$\mathrm{Ta_{i}}$ in monoclinic HfO$_{2}$ [#14] (in its lowest form at each charge) was studied in hybrid DFT (HSE06) (remark: not checked against measurements), where its lowest principal value of the elastic dipole (positive if it expands the crystal) (charge +1, Fermi level at the valence band top) equals 8.6 eV, its middle principal value of the elastic dipole (positive if it expands the crystal) (charge +1, Fermi level at the valence band top) equals 21.2 eV and its highest principal value of the elastic dipole (positive if it expands the crystal) (charge +1, Fermi level at the valence band top) equals 22.9 eV.

Within r2SCAN ΔSCF on r2SCAN+rVV10 geometries, an O atom (in C2H7O3Si; bonded to C and Si) of the adsorbed product of the step O-Si(OMe)3* + H2O → O-Si(OH)(OMe)2* + MeOH (earlier: Si(OMe)4 binds at O-H and loses OMe as MeOH) on amorphous SiO$_{2}$ surface with OH at an areal density of 4.1 nm⁻² (coverage 0.69 per nm²) (remark: not checked against measurements; one small patch, and a learned potential made the glass; the surface is metastable, as it has a lower form; the product may have lower forms) is found to have a core-level O 1s binding-energy shift (relative to O bonded to C and Si in gaseous Si(OMe)4) of 0.02 eV, an initial-state part of the O 1s shift (relative to O bonded to C and Si in gaseous Si(OMe)4) of 0.47 eV and a final-state (screening) part of the O 1s shift (relative to O bonded to C and Si in gaseous Si(OMe)4) of -0.45 eV.

Cd substituting for Si at the 90° Shockley partial in Si [#227] (Burgers vector 1/6⟨112⟩, line along ⟨110⟩, glide plane (111), core structure: glide set, with the double-period reconstruction, one defect per 15.4 Å of line) was studied in dielectric-dependent r2SCAN hybrid on r2SCAN geometries (remark: the same calculation in r2SCAN missed its lab check), where its binding energy to the dislocation (positive if they attract, Fermi level at mid-gap, charge 0 at the core and -1 in the bulk) equals 1.07 eV.

The (001) surface plane of TiBaO$_{3}$ [#99] (tetragonal perovskite structure, 16.5 Å slab, relaxed in the 1×1 cell, cut between atomic planes 1.97 Å apart, with O outermost on one side and Ba on the other, on the side cut with O outermost, for the Ba atom 2.01 Å below the outermost atom) was studied in DFT (r2SCAN) (remark: in r2SCAN the structure is unstable, or nearly so, even before it's strained; may depend on the slab's thickness), where its outward displacement from the bulk site equals 0.06 Å, its lateral displacement from the bulk site equals 0.02 Å, its Bader charge equals 1.56 e and its shortest Ba-O distance equals 2.76 Å.

Within HSE06-D3(BJ)//r2SCAN+rVV10, the reaction O-H* + O-Sn(OH)3* → (O)2Sn(OH)2* + H2O (condensation; following O-H* + SnCl4 → O-SnCl3* + HCl and then O-SnCl3* + H2O → O-SnCl2(OH)* + HCl and then O-SnCl2(OH)* + H2O → O-SnCl(OH)2* + HCl and then O-SnCl(OH)2* + H2O → O-Sn(OH)3* + HCl; the grafted Sn is bonded to one O and two OH of the surface) on α-Al$_{2}$O$_{3}$(0001) bearing 15.3 bridging OH per nm² (hydroxylated) (1.37 nm² cell) is found to have a lowest unoccupied level of the slab (after the step, with any gaseous product gone, relative to vacuum) of -1.52 eV.

Within r2SCAN+rVV10, the band of the Hf-Cl stretch of Cl bonded to Hf (one mode per cell) at the reacting site after the step HfCl4 → HfCl3* + Cl* on W(110) with 0.5 ML O in threefold hollows, (2×1) (1.1 nm² cell) (remark: the product may have lower forms) is found to have a mean length of the stretching bonds of 2.331 Å and a Cartesian force constant between the bond's two atoms (along the bond) of 14.0 eV/Å².

Within DD-r2SCAN, the $\mathrm{C_{Ge}}$–$\mathrm{C_{Ge}}$ complex in alpha-Ge (net spin 0 μB at charge -2 and 1 μB at charge -3, in a metastable form at charge -2) (remark: a lower electronic state was found; the pair isn't bound at some charges; such values missed their lab check) is found to have a vertical photoionization energy (electron release from charge -3) of 0.25 eV, a vertical emission energy if radiative (hole capture at charge -3) of 0.45 eV and a vertical photoionization energy (hole release from charge -2) of 0.69 eV.

The band of the umbrella of CH3 bonded to N (mixed with the antisymmetric deformation of CH3 bonded to N; 7 modes per cell) at the reacting site after the step Hf(NMe2)4 → Hf(NMe2)3* + NMe2* on pristine Ir(111) (1.0 nm² cell) was studied in r2SCAN+rVV10 (remark: such values missed their lab check in r2SCAN+rVV10; the product may have lower forms), where its harmonic wavenumber (intensity-weighted mean) equals 1434 cm-1 and its harmonic wavenumber with D in place of H equals 1084 cm-1.

Within DFT (r2SCAN), an O atom (bonded to 3 In and 1 Zn; 2.63 Å from the defect) at interstitial H (charge -1; as a hydroxyl; nearest metals In at 2.5 Å, In at 2.5 Å, In at 2.7 Å, Zn at 2.8 Å and In at 2.9 Å) in amorphous In-Zn-O with In:Zn = 1:1 (remark: not checked against measurements; a learned potential made the glass; it may ionize in a larger cell; metals trap two of the electrons, and in HSE06 such forms are almost never as stable as charge +1; without the cell's charged background, about 0.2 eV higher per unit of positive charge; with the core hole its sign may differ) is found to have an initial-state O 1s binding-energy shift (relative to its element's mean in the defect-free film) of 0.30 eV and an initial-state O 1s binding-energy shift (relative to the same atom without the defect) of 0.16 eV.

Within binary-encounter-Bethe (BEB) theory on G0W0 levels//ωB97X-D3(BJ), gaseous P(SH)2 (name: bis(sulfanyl)phosphorus) (remark: not checked against measurements) is found to have an electron energy at the peak of the ionization cross section of 58 eV.